Calculated properties

formula, space group, system, functional, result
ScHf3Os4, Im-3m, spin-orbit: if heavy, "the Boltzmann equation for a metal (r2SCAN, scaled by Ziman's formula, with PBEsol's spin-orbit correction)", "phonon-limited resistivity at 77 K from the Ziman formula (r2SCAN, including any spin-orbit correction) 0.62 μΩ·cm"
Ca3LaIr, P4/mmm, "wavelength: 633, thickness: 10", DFT (PBEsol), minimum plasma energy over polarizations 2.73 eV; intermediate-to-maximum principal plasma frequency ratio 1; reflectivity at 633 nm 59 %; Q_LSP (−ε′/ε″) at 633 nm 0.52; lightness index L* 77; a* value 4
TlIn3S3, Pnnm, "temperature: 300, bands: hse06, carriers: electrons, doping: 19", phonons at Γ and the response to a field (r2SCAN+rVV10), "relative permittivity εr (static, AMSET input) 19.7; polar phonon effective energy ħω_eff 23 meV"
In7B6Se6, R-3, -, DFT (r2SCAN), bulk modulus B 9 GPa